Simulation summary

compound; space group; system; functional; remark; result
Ga3AlSb4; P-43m; chromium substitutional on gallium; HSE06; -; "acceptor ionization energy (0/1−) 0.23 eV; (0/1−) acceptor level below the conduction band 0.84 eV; (1−/2−) double acceptor level above the valence band 0.99 eV; (1−/2−) double acceptor level below the conduction band 0.08 eV"
Mg2Pt3O8; C2/m; F on O's site, site 4i at 0.4 0 0.63; r2SCAN with HSE06 band edges; further charges may be stable; "0–0 transition energy for electron capture starting from charge state +1 1.57 eV; Franck-Condon shift d_FC for capture of an electron by a center of charge +1 0.78 eV; mean phonon energy of the q → q − 1 electron-capture transition with q = +1 44 meV; HR factor S, lower limit (e⁻ capture, charge state +1) 17.8; classical CC-diagram barrier to nonradiative electron trapping by a defect of charge +1 0.20 eV; emission peak energy for radiative electron capture in charge state +1 0.78 eV"
ZnSnF6; R-3; vacant zinc site; HSE06; -; "(0/2−) transition level above the valence band 1.73 eV; (0/2−) transition level below the conduction band 4.63 eV"
PtAsP; P213; (210) surface, ending in P over P and 2 Pt; r2SCAN; -; γ_surf 1.80 J/m2